Computed values

Within r2SCAN+rVV10, the band of the Si-O stretch of OH bonded to Si (2 modes per cell) at the reacting site before the step Mg-O-H* + Hf(NMe2)4 → Mg-O-Hf(NMe2)3* + HNMe2 (earlier: MgCp2 binds at O-H and loses Cp as CpH, then H2O replaces the grafted group's Cp with OH, releasing CpH) on SiO2(101) (α-cristobalite, 4.9 single silanols/nm²) (lateral cell size 1.6 nm²) (remark: such values missed their lab check in r2SCAN+rVV10; other bonds also changed, which the equation doesn't show) is found to have a harmonic wavenumber of the band's lowest mode of 889 cm-1 and a harmonic wavenumber of the band's highest mode of 910 cm-1.